the gas-phase Ru(C6H6)···Si(NH2)4 prereaction complex leading to RuH(NHSi(NH2)3)(C6H6) (triplet; second reactant: a molecular model of an amino group; surface modeled: silicon nitride) was studied in ωB97X-D3(BJ), where its total Hirshfeld charge on the first reactant's atoms equals -0.11 e and its net spin population on the first reactant's atoms equals 1.92.

Within ωB97X-D3(BJ), the reactant complex of the gas-phase oxidative addition RhCl3 + SiH4 → RhH(SiH3)Cl3 (singlet) is found to have a total Hirshfeld charge on the first reactant's atoms of -0.07 e.

Within ωB97X-D3(BJ), the reactant complex of the gas-phase reaction WCl5 + cyclo[NHSiH2NHSiH2] → W(cyclo[NSiH2NHSiH2])Cl4 + HCl (doublet; second reactant: a molecular model of a silazane ring of two Si; surface modeled: silicon nitride) is found to have a total Hirshfeld charge on the first reactant's atoms of -0.15 e and a net spin population on the first reactant's atoms of 0.98.

Within ωB97X-D3(BJ), the reactant complex of the gas-phase reaction Si(CH3)2(N(CH3)2)2 + cyclo[NHSiH2NHSiH2] → Si(CH3)2(N(CH3)2)(NHSiH2NHSiH2N(CH3)2) (singlet; second reactant: a molecular model of a silazane ring of two Si; surface modeled: silicon nitride) is found to have a total Hirshfeld charge on the first reactant's atoms of 0.18 e.